Within GGA-PBE, a sheet of WMoTe4 is found to have a VBM depth below vacuum of 4.1 eV.